Task: estimate the PBE+D3(BJ) result for a neutral Te-on-Se antisite (TeSe) (site 2 of 3) in ordered W0.5Mo0.5Se1.5Te0.5 in P3m1 (24 atoms per supercell).
Answer: mean outward shift of the defect site's first shell of neighbours 0.045 Å and largest shift of a host atom 0.046 Å

Q: What does GGA-PBE give for a neutral Si vacancy (site 2 of 3) in SiO2 in C2 (24-atom cell)?
A: The mean outward shift of the defect site's first shell of neighbours is 0.440 Å and the largest shift of a host atom is 1.456 Å.

Q: What does PBE+D3(BJ) give for a neutral vacant Se site (VSe) (next to 3 Ga) in ordered In0.5Ga0.5S0.5Se0.5 in P3m1 (32 atoms per supercell)?
A: The mean outward shift of the defect site's first shell of neighbours is -0.134 Å and the largest shift of a host atom is 0.369 Å.

Task: estimate the GGA-PBE result for a neutral vacant Ga site (VGa) (site 3 of 4) in ordered Ga0.8Al0.2As in Cm (30 atoms per supercell).
Answer: mean outward shift of the defect site's first shell of neighbours -0.221 Å and largest shift of a host atom 0.277 Å

Q: What does GGA-PBEsol give for a neutral vacant Al site (VAl) in AlGaO3 in R32 (40 atoms per supercell)?
A: The mean outward shift of the defect site's first shell of neighbours is 0.171 Å and the largest shift of a host atom is 0.216 Å.

Q: What does GGA-PBEsol give for a neutral Cu-on-Zr antisite (CuZr) in AgCu4Zr in F-43m (24 atoms per supercell)?
A: The mean outward shift of the defect site's first shell of neighbours is -0.026 Å and the largest shift of a host atom is 0.030 Å.

Task: estimate the GGA-PBE result for a neutral Mo vacancy (site 1 of 2) in WMo3N4 in P-3m1 (32-atom cell).
Answer: mean outward shift of the defect site's first shell of neighbours 0.029 Å and largest shift of a host atom 0.174 Å

Q: What does GGA-PBE give for a neutral Pt vacancy in PtHg2GaPb2 in R-3m (24-atom cell)?
A: The mean outward shift of the defect site's first shell of neighbours is -0.060 Å and the largest shift of a host atom is 0.380 Å.